Calculated properties

amorphous Ga-Zn mixed oxide with a molar Ga-to-Zn ratio of 5:1, O atom (bonded to 2 Ga; to 2 Ga and 1 Zn without the defect; 1.48 Å from the defect) at interstitial H (charge -1; as a hydroxyl; nearest metals Zn at 2.5 Å, Ga at 2.5 Å, Ga at 2.6 Å, Ga at 2.6 Å and Ga at 2.8 Å); LAK on r2SCAN geometries (remark: such values missed their lab check; a learned potential made the glass; metals trap two of the electrons); electric quadrupole coupling constant C_Q of the O-17 nucleus: -4.96 MHz
amorphous In-Ga mixed oxide with a molar In-to-Ga ratio of 1:5, O atom (bonded to 1 In and 2 Ga; 3.82 Å from the defect) at an O vacancy holding two H (charge +2; as one H on metal and a hydroxyl; the missing O was bonded to 1 In and 2 Ga; nearest metals Ga at 1.8 Å, Ga at 1.9 Å, In at 2.5 Å, Ga at 3.2 Å and Ga at 3.6 Å); HSE06 on r2SCAN geometries (remark: such values missed their lab check; a learned potential made the glass); electric quadrupole coupling constant C_Q of the O-17 nucleus: 5.37 MHz